First-principles data

ωB97M-V/SMD//B3LYP-D4 gives the first transition state in the aqueous cleavage of the Si-N bond of Si(OH)3-NH2 (a cluster model of silicon nitride) by HF with H3O⁺ (3 further explicit waters, etchant at 1 mol/L, its parts already together, associative path; at this point: Si-F forms and H transfer) a Si-N Wiberg bond order (bond to the leaving group) of 0.52, an intrinsic atomic orbital charge on the central Si of 1.93 e, an intrinsic atomic orbital charge on the leaving N of -0.79 e and a Si-F Wiberg bond order (forming bond) of 0.13.

ωB97M-V/SMD//B3LYP-D4 predicts that the second transition state in the aqueous cleavage of the Si-N bond of Si(NH2)F2-NHSiH3 (a cluster model of silicon nitride) by acid hydrolysis with H3O⁺ (3 further explicit waters, etchant at 1 mol/L, associative path; at this point: H transfer) has a Si-N Wiberg bond order (bond to the leaving group) of 0.80, an intrinsic atomic orbital charge on the central Si of 1.92 e and an intrinsic atomic orbital charge on the leaving N of -1.19 e.

ωB97M-V/SMD//B3LYP-D4 gives the fourth intermediate in the aqueous cleavage of the Si-N bond of Si(NHSiH3)2F-NHSiH3 (a cluster model of silicon nitride) by water (helped by NH4⁺) (3 further explicit waters, etchant at 1 mol/L, associative path; at this point: adduct) a Si-N Wiberg bond order (bond to the leaving group) of 0.76, an intrinsic atomic orbital charge on the central Si of 1.79 e, an intrinsic atomic orbital charge on the leaving N of -1.18 e and a Si-O Wiberg bond order (new bond) of 0.65.

ωB97M-V/SMD//B3LYP-D4 gives the first intermediate in the aqueous cleavage of the Si-N bond of Si(OH)3-NH2 (a cluster model of silicon nitride) by water (6 further explicit waters, in pure water, associative path; at this point: adduct) a Si-N Wiberg bond order (bond to the leaving group) of 0.43, an intrinsic atomic orbital charge on the central Si of 1.83 e and an intrinsic atomic orbital charge on the leaving N of -0.77 e.

ωB97M-V/SMD//B3LYP-D4 predicts that the first intermediate in silicon nitride wet etching, modeled as aqueous Si-N hydrolysis of the SiF<sub>3</sub>-N(SiH<sub>3</sub>)<sub>2</sub> cluster with assistance from H<sub>3</sub>PO<sub>4</sub> (3 further explicit waters, etchant at 1 mol/L, associative path; at this point: adduct) has a Si-N Wiberg bond order (bond to the leaving group) of 0.74, an intrinsic atomic orbital charge on the central Si of 1.98 e, an intrinsic atomic orbital charge on the leaving N of -1.33 e and a Si-O Wiberg bond order (new bond) of 0.55.

ωB97M-V/SMD//B3LYP-D4 predicts that the first intermediate in the aqueous cleavage of the Si-N bond of Si(OH)-NH at a corner of the cage Si4(NH)6, whose other corners bear H (a cluster model of silicon nitride) by water (helped by H3PO4) (3 further explicit waters, etchant at 1 mol/L, associative path; at this point: adduct) has a Si-N Wiberg bond order (bond to the leaving group) of 0.70, an intrinsic atomic orbital charge on the central Si of 1.76 e and an intrinsic atomic orbital charge on the leaving N of -1.17 e.

ωB97M-V/SMD//B3LYP-D4 gives the fourth transition state in the aqueous cleavage of the Si-N bond of Si(NH2)2F-NHSiH3 (a cluster model of silicon nitride) by HF with HCl (3 further explicit waters, etchant at 1 mol/L, its parts already together, associative path; at this point: 2 H transfers) a Si-N Wiberg bond order (bond to the leaving group) of 0.47, an intrinsic atomic orbital charge on the central Si of 1.84 e and an intrinsic atomic orbital charge on the leaving N of -0.94 e.

ωB97M-V/SMD//B3LYP-D4 predicts that the first intermediate in the aqueous cleavage of the Si-N bond of SiF3-NH2 (a cluster model of silicon nitride) by OH⁻ (3 further explicit waters, etchant at 1 mol/L, associative path; at this point: adduct) has a Si-N Wiberg bond order (bond to the leaving group) of 0.85, an intrinsic atomic orbital charge on the central Si of 1.97 e, an intrinsic atomic orbital charge on the leaving N of -1.06 e and a Si-O Wiberg bond order (new bond) of 0.43.

ωB97M-V/SMD//B3LYP-D4 gives the third intermediate in the aqueous cleavage of the Si-N bond of Si(NH2)2F-N(SiH3)2 (a cluster model of silicon nitride) by H3PO4 (3 further explicit waters, etchant at 1 mol/L, associative path; at this point: adduct) a Si-N Wiberg bond order (bond to the leaving group) of 0.65, an intrinsic atomic orbital charge on the central Si of 1.80 e and an intrinsic atomic orbital charge on the leaving N of -1.33 e.

ωB97M-V/SMD//B3LYP-D4 predicts that the second transition state in the aqueous cleavage of the Si-N bond of Si(OH)2-NH in the ring Si(OH)2NH(SiH2NH)3 (a cluster model of silicon nitride) by HF with H3O⁺ (3 further explicit waters, etchant at 1 mol/L, its parts already together, associative path; at this point: Si-N breaks) has a Si-N Wiberg bond order (bond to the leaving group) of 0.21, an intrinsic atomic orbital charge on the central Si of 1.89 e and an intrinsic atomic orbital charge on the leaving N of -0.98 e.

ωB97M-V/SMD//B3LYP-D4 predicts that the third transition state in the aqueous cleavage of the Si-N bond of Si(OH)3-NHSiH3 (a cluster model of silicon nitride) by HO2⁻ (keeping its O-O bond) (3 further explicit waters, etchant at 1 mol/L, associative path; at this point: H transfer) has a Si-N Wiberg bond order (bond to the leaving group) of 0.36, an intrinsic atomic orbital charge on the central Si of 1.83 e and an intrinsic atomic orbital charge on the leaving N of -0.94 e.

ωB97M-V/SMD//B3LYP-D4 gives the first transition state in the aqueous cleavage of the Si-N bond of Si(OH)2F-NHSiH3 (a cluster model of silicon nitride) by F⁻ (3 further explicit waters, etchant at 1 mol/L, associative path; at this point: Si-F forms) a Si-N Wiberg bond order (bond to the leaving group) of 0.78, an intrinsic atomic orbital charge on the central Si of 1.92 e, an intrinsic atomic orbital charge on the leaving N of -1.20 e and a Si-F Wiberg bond order (forming bond) of 0.14.

ωB97M-V/SMD//B3LYP-D4 gives the first intermediate in the aqueous cleavage of the Si-N bond of Si(NH2)2F-NHSiH3 (a cluster model of silicon nitride) by HF with acetic acid (3 further explicit waters, etchant at 1 mol/L, its parts already together, associative path; at this point: adduct) a Si-N Wiberg bond order (bond to the leaving group) of 0.77, an intrinsic atomic orbital charge on the central Si of 1.86 e and an intrinsic atomic orbital charge on the leaving N of -1.19 e.

ωB97M-V/SMD//B3LYP-D4 predicts that the first intermediate in the aqueous cleavage of the Si-N bond of Si(NH2)3-N(CH3)2 (a cluster model of SiCN) by water (helped by H3PO4) (3 further explicit waters, etchant at 1 mol/L, associative path; at this point: adduct) has a Si-N Wiberg bond order (bond to the leaving group) of 0.44, an intrinsic atomic orbital charge on the central Si of 1.72 e, an intrinsic atomic orbital charge on the leaving N of -0.47 e and a Si-O Wiberg bond order (new bond) of 0.65.

ωB97M-V/SMD//B3LYP-D4 gives the fourth transition state in the aqueous cleavage of the Si-N bond of Si(NH2)3-N(SiH3)2 (a cluster model of silicon nitride) by HF2⁻ with NH4⁺ (3 further explicit waters, etchant at 1 mol/L, its parts already together, associative path; at this point: Si-N breaks and H transfer) a Si-N Wiberg bond order (bond to the leaving group) of 0.09, an intrinsic atomic orbital charge on the central Si of 1.89 e and an intrinsic atomic orbital charge on the leaving N of -1.40 e.

ωB97M-V/SMD//B3LYP-D4 predicts that the seventh transition state in the aqueous cleavage of the Si-N bond of Si(NH2)3-N(CH3)SiH3 (a cluster model of SiCN) by water (helped by H3PO4) (3 further explicit waters, etchant at 1 mol/L, associative path; at this point: H transfer) has a Si-N Wiberg bond order (bond to the leaving group) of 0.78, an intrinsic atomic orbital charge on the central Si of 1.75 e and an intrinsic atomic orbital charge on the leaving N of -1.02 e.